At the r2SCAN+U level, Ni6PtO8 in Fm-3m shows a maximum on-site magnetic moment of 1.67 μB, a saturation magnetization of 0.00 T and an energy gain of the FM state over the most stable alternative spin configuration of -97.4 meV per magnetic atom.

According to r²SCAN, Mn3Mg2Si in No. 5 has a maximum on-site magnetic moment of 3.40 μB, a saturation magnetization of 0.00 T, a magnitude of the spin polarization at the Fermi level of 0.00 % and an energy gain of the FM state over the most stable alternative spin configuration of -51 meV per magnetic atom.

At the r²SCAN level, Rh3F4 in No. 223 (remark: the magnetic order is undecided) shows a maximum on-site magnetic moment of 0.32 μB, a saturation magnetization of 0.00 T, a magnitude of the spin polarization at the Fermi level of 0.00 % and an energy gain of the FM state over the most stable alternative spin configuration of -2 meV per magnetic atom.

According to r²SCAN, NiFe6Mn in No. 187 has a maximum on-site magnetic moment of 3.72 μB, a saturation magnetization of 1.58 T, a magnitude of the spin polarization at the Fermi level of 52 % and an energy gain of the FM state over the most stable alternative spin configuration of -13 meV per magnetic atom.

At the r²SCAN level, Gd3YHf3O11 in P1 (remark: the magnetic order is undecided) shows a maximum on-site magnetic moment of 6.86 μB, a saturation magnetization of 0.32 T and an energy gain of the FM state over the most stable alternative spin configuration of -18 meV per magnetic atom.

At the r²SCAN level, Mn2AlO6H in No. 31 shows a maximum on-site magnetic moment of 2.44 μB, a saturation magnetization of 0.00 T and an energy gain of the FM state over the most stable alternative spin configuration of -41 meV per magnetic atom.

At the r²SCAN level, Pt8OsFe7 in No. 139 shows a maximum on-site magnetic moment of 3.32 μB, a saturation magnetization of 1.31 T, a magnitude of the spin polarization at the Fermi level of 6 % and an energy gain of the FM state over the most stable alternative spin configuration of 31 meV per magnetic atom.

At the r2SCAN+U level, Ni2P2O7 (nickel pyrophosphate) in No. 9 shows a maximum on-site magnetic moment of 1.73 μB, a saturation magnetization of 0.00 T and an energy gain of the FM state over the most stable alternative spin configuration of -1 meV per magnetic atom.

According to r²SCAN, CaSr4Si2 in No. 12 (remark: the magnetic order is undecided) has a maximum on-site magnetic moment of 0.08 μB, a saturation magnetization of 0.01 T and a magnitude of the spin polarization at the Fermi level of 5 %.

According to r²SCAN, Gd2BaK2O5 in No. 160 has a maximum on-site magnetic moment of 6.87 μB, a saturation magnetization of 0.00 T and an energy gain of the FM state over the most stable alternative spin configuration of -4 meV per magnetic atom.

According to r2SCAN+rVV10, NiBi2SiS6 in No. 2 has a maximum on-site magnetic moment of 1.40 μB, a saturation magnetization of 0.00 T and an energy gain of the FM state over the most stable alternative spin configuration of -34 meV per magnetic atom.

At the r2SCAN+U level, SrNiHf2O6 in I4/mmm shows a maximum on-site magnetic moment of 1.67 μB, a saturation magnetization of 0.00 T and an energy gain of the FM state over the most stable alternative spin configuration of -4 meV per magnetic atom.

According to r2SCAN+U+rVV10, V2SnO5 in No. 194 (remark: the magnetic order is undecided) has a maximum on-site magnetic moment of 1.59 μB, a saturation magnetization of 0.52 T, a magnitude of the spin polarization at the Fermi level of 75 % and an energy gain of the FM state over the most stable alternative spin configuration of 0.0 meV per magnetic atom.

At the r2SCAN+U level, LiFe(SO4)F (lithium iron fluorosulfate) in No. 15 shows a maximum on-site magnetic moment of 3.38 μB, a saturation magnetization of 0.00 T and an energy gain of the FM state over the most stable alternative spin configuration of -4 meV per magnetic atom.

According to r²SCAN, CoV2Hf in No. 166 (remark: the magnetic order is undecided) has a maximum on-site magnetic moment of 1.40 μB, a saturation magnetization of 0.13 T, a magnitude of the spin polarization at the Fermi level of 11 % and an energy gain of the FM state over the most stable alternative spin configuration of -10 meV per magnetic atom.

At the r²SCAN level, Ca3Hf2Ge in Pm (remark: the magnetic order is undecided) shows a maximum on-site magnetic moment of 0.05 μB, a saturation magnetization of 0.00 T and a magnitude of the spin polarization at the Fermi level of 8 %.

According to r²SCAN, Mn3CrTiHf in No. 166 has a maximum on-site magnetic moment of 2.61 μB, a saturation magnetization of 0.43 T and a magnitude of the spin polarization at the Fermi level of 27 %.

At the r²SCAN level, IrTiO4 in No. 13 shows a maximum on-site magnetic moment of 0.36 μB, a saturation magnetization of 0.00 T, a magnitude of the spin polarization at the Fermi level of 0.00 % and an energy gain of the FM state over the most stable alternative spin configuration of -30 meV per magnetic atom.

According to r2SCAN+rVV10, Sn3MoO6 in P6322 has a maximum on-site magnetic moment of 1.07 μB, a saturation magnetization of 0.00 T and an energy gain of the FM state over the most stable alternative spin configuration of -15 meV per magnetic atom.

At the r²SCAN level, ordered Zr0.5Ti1.5NbMn6 in No. 189 shows a maximum on-site magnetic moment of 3.07 μB, a saturation magnetization of 0.00 T and a magnitude of the spin polarization at the Fermi level of 0.00 %.

According to r²SCAN, Nb8Fe7IrSb8 in R3m (remark: the magnetic order is undecided) has a maximum on-site magnetic moment of 1.53 μB, a saturation magnetization of 0.00 T and a magnitude of the spin polarization at the Fermi level of 0.00 %.

At the r²SCAN level, U7N12 in No. 148 shows a maximum on-site magnetic moment of 0.88 μB, a saturation magnetization of 0.26 T and an energy gain of the FM state over the most stable alternative spin configuration of 1.7 meV per magnetic atom.

According to r2SCAN+U, HfNi2O4 in No. 13 (remark: the magnetic order is undecided) has a maximum on-site magnetic moment of 1.66 μB, a saturation magnetization of 0.13 T and an energy gain of the FM state over the most stable alternative spin configuration of -88 meV per magnetic atom.

According to r²SCAN, Co2Fe2B in No. 11 (remark: the magnetic order is undecided) has a maximum on-site magnetic moment of 3.10 μB, a saturation magnetization of 1.86 T, a magnitude of the spin polarization at the Fermi level of 25 % and an energy gain of the FM state over the most stable alternative spin configuration of 0.0 meV per magnetic atom. In experiments on Co2Fe2B (amorphous), the saturation magnetisation is 1.499 T.